Simulation summary

| Crystal | Symmetry | Theory | Remark | Result |
|---|---|---|---|---|
| Pm-3m SrHg(100) on I4/mcm CsN3(100) | - | r2SCAN+rVV10 | - | shortest distance across 2.69 Å; interface dipole 1.68 eV |
| La4O4Se3(100) on a Bi2O2Te(101) substrate | - | r2SCAN+rVV10 with HSE06 band edges | - | valence offset (film less substrate) -0.629 eV; conduction offset (film less substrate) 1.40 eV |
| Fm-3m Au(100) on Pnma BaCeO3(010) | - | r2SCAN+rVV10 with HSE06 band edges | this method failed a lab check: a barrier's change between two metals on one substrate | electron barrier 2.18 eV; hole barrier 1.72 eV |
| interface between Sr and Si(110) | - | r²SCAN | - | interface energy -0.309 J/m² |
| CoSi(100) on top of Ag2BaGeS4(001) | - | r2SCAN+rVV10 | this method failed a lab check: work of separation | work of separation 1.08 J/m² |
| P63/mmc Na3As(0001) on P63/mmc BN(0001) | - | r2SCAN+rVV10 with HSE06 band edges | - | valence offset (film less substrate) 4.05 eV; conduction offset (film less substrate) -0.747 eV |
| GeH on Bi2Te3 | - | HSE06 with r2SCAN's spin-orbit shift | - | computed upper sheet's gap 1.95 eV |
| strontium indium phosphide (SrIn2P2) | P63/mmc | r2SCAN+rVV10 | - | shear modulus 38 GPa; Young's modulus 94 GPa |
| Sn(100) on top of Ir(110), coincidence cell 3 | - | r2SCAN+rVV10 | - | work of separation 3.89 J/m²; shortest distance across 2.61 Å; contact potential -1.03 eV |
| Zn(0001) on Al2O3(11−20) (corundum structure) | - | r2SCAN+rVV10 | - | spacing 2.27 Å |
| Fd-3m LaRh2(100) on C2/m As2Te3(001) | - | r2SCAN+rVV10 with HSE06 band edges | this method failed a lab check: a barrier's change between two metals on one substrate | electron barrier 0.288 eV; hole barrier 0.377 eV |
| PtGe(101) on top of SrCuAs(11-20) | - | r2SCAN+rVV10 | - | shortest distance across 2.48 Å; interface dipole 1.61 eV |
| Pmmn CuTe(001) on F-43m GaSb(110) | - | r2SCAN+rVV10 | - | shortest distance across 3.63 Å; interface dipole 0.0182 eV |
| LaRh2(100) on top of Sr2TiO4(001) | - | r2SCAN+rVV10 | - | shortest distance across 2.07 Å; interface dipole 2.36 eV |
| R-3 YI3(0001) on Cmcm Al2TiO5(011) | - | r2SCAN+rVV10 | - | work of separation 0.206 J/m²; shortest distance across 3.23 Å; interface dipole -0.160 eV |
| WSeTe on PtTeS | - | r2SCAN+rVV10 with HSE06 band edges | unreliable, as it has next to no gap; this method failed a lab check: barrier for holes | hole barrier from the lower sheet into the upper -1.31 eV |